Calculated properties

gas-phase proton-transfer reaction RuHCl3 + H2 → RuH2Cl2 + HCl by r2SCAN-D4//ωB97X-D3(BJ) (remark: the same calculation in ωB97M-V missed its lab check on transition metals' reaction enthalpies; a ground state's spin is unsure) => molar reaction enthalpy Δ_rH at T = 298 K -0.3 kJ/mol